Simulation summary

formula & space group & theory & result \\
\hline
AuLuO$_2$ & R$\bar{3}$m, no. 166 & r2SCAN meta-GGA & density ρ 10.74 g/cc; signed distance to the hull of all other phases (positive above) 58 meV/atom; cohesive energy 5.78 eV/atom \\
Al$_2$N$_4$SiZn & Cm, no. 8 & r2SCAN meta-GGA & density ρ 4.08 g/cc; signed distance to the hull of all other phases (positive above) 5 meV/atom; cohesive energy 5.36 eV/atom \\
Fe$_3$Ga$_2$ & R$\bar{3}$m, no. 166 & r2SCAN meta-GGA & density ρ 8.05 g/cc; cohesive energy 4.00 eV/atom; Fermi-level density of states 0.605 per eV per atom \\
orthorhombic lutetium molybdate & - & r2SCAN meta-GGA & density ρ 4.06 g/cc; signed distance to the hull of all other phases (positive above) -17 meV/atom; cohesive energy 6.21 eV/atom \\
pyrite-type MgSe$_2$ & - & r2SCAN+rVV10 & density ρ 4.53 g/cc; signed distance to the hull of all other phases (positive above) -22 meV/atom; cohesive energy 3.41 eV/atom \\
As$_3$Cd$_2$SbSi$_2$ & C2, no. 5 & r2SCAN meta-GGA & density ρ 5.12 g/cc; signed distance to the hull of all other phases (positive above) 31 meV/atom; cohesive energy 2.96 eV/atom \\
BiGe$_{15}$Sb$_{31}$TeZn$_{16}$ & P1, no. 1 & HSEsol & density ρ 5.74 g/cc; signed distance to the hull of all other phases (positive above) 41 meV/atom \\
In$_5$KMg$_3$Te$_{12}$ & P1, no. 1 & r2SCAN+rVV10 & density ρ 4.81 g/cc; cohesive energy 2.95 eV/atom \\